TiWCo4 (F-43m, no. 216)
functional: LDA
density of states within about 0.2 eV of the Fermi level: 1.788 states/eV per atom
largest spin moment on one atom: 0.000 μB

LaNdBi2 (R-3m)
functional: PBE
density of states within about 0.2 eV of the Fermi level: 1.530 states/eV per atom
mean Fermi velocity: 1.222 10⁵ m/s
spin polarisation near the Fermi level: 84.78 %
largest spin moment on one atom: 3.129 μB

NiCu2Ru (P4/mmm, no. 123)
functional: WC
density of states within about 0.2 eV of the Fermi level: 1.382 states/eV per atom
spin polarisation near the Fermi level: -42.55 %
largest spin moment on one atom: 0.703 μB

Bi2RuFeO6 (C2/m, no. 12)
functional: r2SCAN+rVV10
density of states within about 0.2 eV of the Fermi level: 0.304 states/eV per atom
spin polarisation near the Fermi level: -86.94 %
largest spin moment on one atom: 4.005 μB